Formula & Space group & Case & Method & Electron effective mass m* [mₑ] \\
\hline
Hf2La2O5Se2 & I4/mmm, no. 139 & (001) plane strained biaxially by +1.5% & DFT (r2SCAN) & 0.64 \\
CO2 & Pbcn, no. 60 & at a pressure of 1 GPa & DFT-LDA & 1.12 \\